DFT results

According to DFT (PBEsol), orthorhombic Be3Ni3Tb2 [Amm2] has a mean atomic volume of 14.1 A^3/atom.
According to r2SCAN meta-GGA, LaRuSi3 [I4mm] has a mean atomic volume of 18.1 A^3/atom.
According to DFT (PBE), trigonal Cu4NaS4 [P-3m1] has a mean atomic volume of 17.3 A^3/atom.
At the DFT (PBE) level, hexagonal IrSb [P63/mmc] shows a mean atomic volume of 20.0 A^3/atom.
At the DFT (PBE) level, BaScCu4 [P6/mmm] shows a mean atomic volume of 20.5 A^3/atom.
At the r²SCAN+D4 level, tetragonal ordered Ga0.25Al0.75Sb [I-42m] shows a mean atomic volume of 29.0 A^3/atom.
At the r²SCAN+rVV10 level, rhombohedral CoTlS2 [R-3m] shows a mean atomic volume of 19.7 A^3/atom.
At the r2SCAN meta-GGA level, ErOsSi [P-62m] shows a mean atomic volume of 17.0 A^3/atom.